Computed values

formula	system	functional	remark	transition level above valence band of amorphous Si3N4 (+1/0) [eV]	transition level above valence band of amorphous Si3N4 (0/-1) [eV]
a Si dangling bond (backed by three N) near the interface of SiO2 on Si3N4 (model 2)	2.4 Å into the amorphous Si3N4 from interface 2	HISS	one site in one model; the same calculation in HSE06 missed its lab check	1.53	3.18